| Formula | Space group | System | Method | Em (3D) [eV] |
|---|---|---|---|---|
| tetragonal Cu2 Hg1 Sn1 Te4 | #121 | interstitial Cu (Cu_i) diffusion, path: the easiest that leads in all three directions | r2SCAN+rVV10 on a learned potential's paths | 0.24 |
| monoclinic Ag2 Cd1 S2 Se2 Si1 | #5 | Ag vacancy diffusion, ion charge: 1, path: the easiest that leads in all three directions | r2SCAN on a learned potential's paths | 1.06 |
| tetragonal WSi2 | - | interstitial Si (Si_i) diffusion, path: the easiest that leads in all three directions | r2SCAN on a learned potential's paths | 2.15 |
| perovskite CaSnO3 | - | Ca vacancy diffusion, ion charge: 2, path: the easiest that leads in all three directions | r2SCAN on a learned potential's paths | 3.01 |